Simulation summary

According to r2SCAN+rVV10, the band of the antisymmetric deformation of CH3 bonded to O (6 modes per cell) at the reacting site before the step O-Hf(OMe)3* + H2O → O-Hf(OH)(OMe)2* + MeOH (earlier: Hf(OMe)4 monomer binds at O-H and loses OMe as MeOH) on α-cristobalite SiO2(101) surface with 4.9 single silanol groups per nm² (cell area 1.6 nm²) (remark: such values missed their lab check in r2SCAN+rVV10) has a harmonic freq. (intensity-weighted avg.) of 1487 1/cm and a harmonic vibrational frequency upon H-to-D isotopic substitution of 1073 1/cm.

According to DFT (PBEsol), the band of the bend of OH bonded to two Hf (the highest in wavenumber of 4 such; one mode per cell) at the reacting site before the step O-H* + O-MoO2Cl* → (O)2MoO2* + HCl (earlier: MoO2Cl2 binds at O-H and loses Cl as HCl) on hydroxylated monoclinic HfO2(-111), with 2.3 terminal OH and 2.3 bridging OH per nm² (1.3 nm² cell) (remark: such values missed their lab check in r2SCAN+rVV10; other bonds also changed, which the equation doesn't show) has a harmonic frequency ω of 1110 1/cm.

At the r2SCAN+rVV10 level, the band of the bend of OH bonded to Si (mixed with the Si-O stretch of OH bonded to Si; motion of the slab's own bonds; one mode per cell) at the reacting site after the step H2O(g) → OH* + H* (at two bonded surface atoms (bare Si and bare Si)) on otherwise H-terminated Si(110) (cell area 1.3 nm²) (remark: the product may have lower forms) shows a harmonic frequency ω of 888 1/cm.

According to r2SCAN+rVV10, a gain peak (mostly the wag of CH2 bonded to C and O) in the infrared difference spectrum (after less before, reacting groups only, field normal to the surface, 20 cm-1 line width) of the step O-H* + Si(OEt)4 → O-Si(OEt)3* + EtOH on amorphous InGaZnO4 surface with 6.9 OH groups per nm² (cell area 1.2 nm²) (remark: such values missed their lab check in r2SCAN+rVV10; one small patch, and a learned potential made the glass; the product may have lower forms) has a harmonic frequency ω of 1402 1/cm.